Calculated properties

| Crystal | Space group | System | Functional | Remark | Result | expt. |
|---|---|---|---|---|---|---|
| W4Se5Te3 | No. 6 | - | HSE06@PBE | - | computed largest E_g near the Fermi energy 1.257 eV; computed energy of the lowest unoccupied state relative to the highest occupied state 1.257 eV | - |
| CoB | Pnma | (100) surface, 7.7 Å film | PBE | - | D(E) averaged from about 0.2 eV below to about 0.2 eV above E_F 0.734 states/eV per atom | - |
| SnSi2 | No. 74 | - | vdW-DF | doubtful | D(E) averaged from about 0.2 eV below to about 0.2 eV above E_F 0.072 states/eV per atom | - |
| HfWO4(100) | No. 31 | 7.6 Å film | PET-MAD-S 1.6 (machine-learned potential) | - | γ_surf 1.6 J/m2 | - |
| Hg6Si2O7 | - | two-dimensional structure | PBE | - | EA 3.5 eV | - |
| SnCuO2 | No. 99 | two-dimensional structure, 3 layers | PBE+D3(BJ) | doubtful | WF 5.2 eV | - |
| aluminum arsenide(110) | - | 10.0 Å film | r2SCAN | - | EA 4.6 eV | AlAs (zincblende, F-43m): electron affinity 3.5 eV (298 K) |
| α-Sn | Fd-3m | - | PBEsol | - | a 6.538 angstrom; theoretical density 5.643 g/cc; average nearest-neighbour interatomic distance 2.831 angstrom; average distance d_avg from Sn to the 4 nearest atoms 2.831 angstrom | a = 6.491 Å (diamond cubic, phase stable below 13.2 C), density 5.75 g/cm³ (gray tin) |
| Cd2Al5(100) | No. 139 | 4.4 Å film | PW91 | doubtful: it includes the strain energy of another functional's geometry | γ_surf 0.8 J/m2 | - |
| FeB-type manganese monoboride(001) | - | 6.2 Å film | PBE | - | average nearest-neighbour interatomic distance 1.923 angstrom; z_max − z_min of the slab's atomic positions 4.983 angstrom; minimum distance between any two atoms 1.703 angstrom | - |
| HfWTe8 | No. 89 | - | PET-OMat-S (machine-learned potential) | - | elastic tensor component C44 8.73 GPa | - |
| ditungsten boride | No. 140 | neutral interstitial H atom, 24-atom cell, W-rich | TPSS | doubtful: it includes the strain energy of another functional's geometry | formation energy E_f 0.9 eV | - |
| Pt3Ni4(100) | No. 12 | 10.7 Å film | r2SCAN | - | WF 5.1 eV | - |
| InGaMgO4(11-20) | No. 160 | 6.6 Å film | LDA | - | ionisation energy 6.4 eV | - |
| Cu3In2AlO6(100) | No. 12 | 7.0 Å film | revPBE+D3(BJ) | doubtful: it includes the strain energy of another functional's geometry | γ_surf 2.0 J/m2 | - |
| MgCd2ZnS4 | No. 156 | Zn-site Sb, 1 in 4 | PBEsol | doubtful: the moment doesn't fit the electron count, so bands are partly filled on this k-mesh | total magnetization of the cell 0.890 Bohr magnetons; largest atomic spin magnetic moment 0.226 Bohr magnetons | - |
| GaAlO3 | R-3 | (11-20) surface, 4.9 Å film | PBE | - | EA 4.8 eV | - |
| rutile GeO2 | P42/mnm | (001) surface, 7.2 Å film | PBE | doubtful: it includes the strain energy of another functional's geometry | γ_surf 1.9 J/m2 | - |
| NbSSe | R3m | sheet, 1 layer | PBE+D3(BJ) | - | average nearest-neighbour interatomic distance 2.512 angstrom; thickness t measured between outermost atomic centres 3.243 angstrom; a 3.374 angstrom | - |
| YScIn2N4 | No. 166 | - | PBEsol | - | ΔE_f -0.9 eV atom⁻¹ | - |
| Al2NP(11-20) | No. 160 | 6.9 Å film | PBE | - | EA 3.9 eV | - |
| K3AgSe2O8 | No. 164 | - | PBE | - | ΔE_f -1.2 eV atom⁻¹ | - |
| NaAg2SbS4 | I-42m | (100) surface, 12.1 Å film | LDA | - | EA 4.6 eV | - |
| gold | No. 63 | under +0.8% of biaxial strain in the (11-20) plane | MS2 | doubtful | D(E) averaged from about 0.4 eV below to about 0.4 eV above E_F 0.289 states/eV per atom | - |
| hafnia | - | (001)-oriented film, about 10 Å thick, with S for the outermost O | PBEsol | - | computed lowest direct band-gap energy E_dir 2.838 eV | - |
| HgZnS2 | P3m1 | - | PET-MAD-S 1.6 (machine-learned potential) | - | K_0 63 GPa | - |
| Hg2STe(11-20) | No. 160 | 6.6 Å film | PBE | - | ionisation energy 5.2 eV | - |
| Al2PAs | No. 6 | neutral vacancy on the Al sublattice (site 2 of 6), 24-atom cell | rSCAN | doubtful: the cell, or its vacuum, may be too small for this result | total magnetization of the cell 1 Bohr magnetons; largest atomic spin magnetic moment 0.184 Bohr magnetons | - |
| Mg2AsCl | No. 156 | Cl-site S, under -1.2% of biaxial strain in the (0001) plane (on the ordered crystal's own axes), 1 in 9 | PBEsol | - | a 3.984 angstrom; c-axis lattice parameter 6.571 angstrom; average distance from the impurity site to its closest neighbour 2.408 angstrom; volumetric strain based on volume per atom 0.489 % | - |
| LiAsSe2 | No. 12 | neutral vacancy on the Se sublattice (6-fold site), 32-atom cell | PBEsol | - | computed energy of the lowest unoccupied state relative to the highest occupied state 0.109 eV | - |
| Li2RhGa(110) | No. 216 | 8.4 Å film | PBE | - | D(E) averaged from about 0.2 eV below to about 0.2 eV above E_F 0.430 states/eV per atom | - |
| TiSiC2 | R3m | P substituting for C (next to 3 Si and 1 Ti), 7.14% P | r2SCAN | - | a 3.222 angstrom; c-axis lattice parameter 16.26 angstrom; average distance from the dopant site to its 4 nearest neighbors 2.283 angstrom; volumetric strain based on volume per atom 3.949 % | - |